{"formula": "β-cristobalite SiO2", "sg": "I-42d, #122", "xc": "PBEsol", "unit-cell edge length a [angstrom]": 4.984, "c-axis lattice parameter [angstrom]": 7.336, "measured": "a = 5.07, c = 7.17 Å (β-cristobalite)"}
{"formula": "CuZn2GaTe4", "sg": "I-42m, #121", "case": "Sb replacing Te (SbTe), on 1 of 16 sublattice sites", "xc": "r2SCAN", "unit-cell edge length a [angstrom]": 6.053, "c-axis lattice parameter [angstrom]": 12.18, "mean dopant-site bond length (CN = 4) [angstrom]": 2.578, "atomic volume change ΔΩ/Ω_0 [%]": -0.170}
{"formula": "Ba3Sc2O6", "sg": "I4/mmm, #139", "xc": "r2SCAN", "unit-cell edge length a [angstrom]": 4.157, "c-axis lattice parameter [angstrom]": 21.41, "theoretical density [g/cm³]": 5.368, "mean NN distance [angstrom]": 2.215, "mean interatomic distance between scandium and its 5 nearest neighbouring atoms [angstrom]": 2.082}
{"formula": "IrNiCu2Al4", "sg": "Cmm2, #35", "xc": "r2SCAN", "unit-cell edge length a [angstrom]": 5.145, "b lattice parameter [angstrom]": 7.824, "c-axis lattice parameter [angstrom]": 5.145}
{"formula": "CaPd2Au4", "sg": "I4/mmm, #139", "xc": "r2SCAN", "unit-cell edge length a [angstrom]": 6.933, "c-axis lattice parameter [angstrom]": 5.396, "theoretical density [g/cm³]": 13.33, "mean NN distance [angstrom]": 2.781, "minimum atomic pair distance r_min [angstrom]": 2.698}
{"formula": "Sc2Pd4ZnIn", "sg": "R-3m, #166", "xc": "r2SCAN", "unit-cell edge length a [angstrom]": 4.541, "c-axis lattice parameter [angstrom]": 22.32}
{"formula": "NaCl-type NpAs", "case": "Ge replacing As (GeAs), on 1 of 16 sublattice sites", "xc": "PBEsol", "unit-cell edge length a [angstrom]": 5.719, "mean dopant-site bond length (CN = 6) [angstrom]": 2.867, "atomic volume change ΔΩ/Ω_0 [%]": -0.076}
{"formula": "MgPd5Ga2", "sg": "Fmmm", "xc": "r2SCAN", "unit-cell edge length a [angstrom]": 5.814, "b lattice parameter [angstrom]": 5.817, "c-axis lattice parameter [angstrom]": 14.07, "theoretical density [g/cm³]": 9.711, "mean NN distance [angstrom]": 2.636, "mean interatomic distance between gallium and its 12 nearest neighbouring atoms [angstrom]": 2.696}
{"formula": "Zr2I5Cl", "sg": "Amm2, #38", "case": "Te replacing I (TeI) (site 2 of 3), 20% Te substitution", "xc": "r2SCAN+D3(BJ)", "unit-cell edge length a [angstrom]": 6.625, "b lattice parameter [angstrom]": 12.69, "c-axis lattice parameter [angstrom]": 7.065, "mean dopant-site bond length (CN = 2) [angstrom]": 2.782, "atomic volume change ΔΩ/Ω_0 [%]": -1.476}
{"formula": "ilmenite MgTiO3", "case": "Ca replacing Mg (CaMg), on 1 of 14 sublattice sites", "xc": "HSE06", "unit-cell edge length a [angstrom]": 5.063, "c-axis lattice parameter [angstrom]": 13.94, "mean dopant-site bond length (CN = 6) [angstrom]": 2.264, "atomic volume change ΔΩ/Ω_0 [%]": 1.309}
{"formula": "W4SSe6Te", "sg": "P3m1", "xc": "r2SCAN+D3(BJ)", "unit-cell edge length a [angstrom]": 3.309, "c-axis lattice parameter [angstrom]": 26.27}
{"formula": "NbVMn2", "sg": "P4/mmm, #123", "case": "Mg replacing Mn (Mg_Mn), 6.25% Mg substitution", "xc": "r2SCAN", "unit-cell edge length a [angstrom]": 2.970, "c-axis lattice parameter [angstrom]": 5.959, "mean dopant-site bond length (CN = 14) [angstrom]": 2.792, "atomic volume change ΔΩ/Ω_0 [%]": 1.504}